Computed values

gaseous Ta(NtBu)(NH2)2, name: diamido(tert-butylimido)tantalum | G0W0@ωB97X-D3(BJ)//ωB97X-D3(BJ) (remark: not checked against measurements) | vertical ionization energy from occupied level 7 (counted from the HOMO, degenerate levels as one) 11.9 eV | vertical ionization energy from occupied level 8 (counted from the HOMO, degenerate levels as one) 12.8 eV | vertical ionization energy from occupied level 9 (counted from the HOMO, degenerate levels as one) 13.0 eV | vertical ionization energy from occupied level 10 (counted from the HOMO, degenerate levels as one) 13.5 eV | vertical ionization energy from occupied level 11 (counted from the HOMO, degenerate levels as one) 14.0 eV | vertical ionization energy from occupied level 12 (counted from the HOMO, degenerate levels as one) 14.8 eV
gaseous PCl2(NHMe), name: dichloro(methylamino)phosphine | G0W0@ωB97X-D3(BJ)//ωB97X-D3(BJ) | vertical ionization energy from occupied level 7 (counted from the HOMO, degenerate levels as one) 14.2 eV | vertical ionization energy from occupied level 8 (counted from the HOMO, degenerate levels as one) 14.4 eV | vertical ionization energy from occupied level 9 (counted from the HOMO, degenerate levels as one) 15.7 eV | vertical ionization energy from occupied level 10 (counted from the HOMO, degenerate levels as one) 15.9 eV | vertical ionization energy from occupied level 11 (counted from the HOMO, degenerate levels as one) 17.0 eV | vertical ionization energy from occupied level 12 (counted from the HOMO, degenerate levels as one) 19.6 eV
gaseous Ga(OiPr)2, name: diisopropoxogallium | G0W0@ωB97X-D3(BJ)//ωB97X-D3(BJ) (remark: not checked against measurements) | vertical ionization energy from occupied level 7 (counted from the HOMO, degenerate levels as one) 12.8 eV | vertical ionization energy from occupied level 8 (counted from the HOMO, degenerate levels as one) 12.8 eV | vertical ionization energy from occupied level 9 (counted from the HOMO, degenerate levels as one) 13.4 eV | vertical ionization energy from occupied level 10 (counted from the HOMO, degenerate levels as one) 13.9 eV | vertical ionization energy from occupied level 11 (counted from the HOMO, degenerate levels as one) 14.2 eV | vertical ionization energy from occupied level 12 (counted from the HOMO, degenerate levels as one) 14.8 eV